Computed values

r²SCAN+rVV10 gives a shorted capacitor of wurtzite Al0.67Sc0.33N (0001) between Mo(110) electrodes (8 cation planes thick, ordered alloy with zigzag chains of the rarer cation, bcc Mo strained to fit the film, abrupt single-domain model, with W in place of the metal of the electrode's first plane at its top interface, polarized toward the top interface, at the interface that the polarization points toward) (remark: not checked against measurements) an areal density of Sc(film)–W(electrode) contacts of 16.9 per nm², a shortest contact distance between film Sc and electrode W atoms of 2.79 Å and a mean interfacial bond length between film Sc and electrode W of 3.49 Å.
r²SCAN+rVV10 gives a wurtzite Al0.67Sc0.33N(0001) capacitor with short-circuited Pt(111) electrodes (8 cation planes thick, ordered alloy with zigzag chains of the rarer cation, fcc Pt strained to fit the film, abrupt single-domain model, with W in place of the metal of the electrode's first plane at its top interface, polarized toward the top interface, at the interface that the polarization points toward) (remark: not checked against measurements; an electrode reconstructed) an areal density of Sc(film)–W(electrode) contacts of 25.3 per nm², a shortest contact distance between film Sc and electrode W atoms of 2.81 Å, a mean interfacial bond length between film Sc and electrode W of 3.70 Å, an areal density of Al(film)–W(electrode) contacts of 21.7 per nm², a shortest contact distance between film Al and electrode W atoms of 3.01 Å and a mean interfacial bond length between film Al and electrode W of 3.06 Å.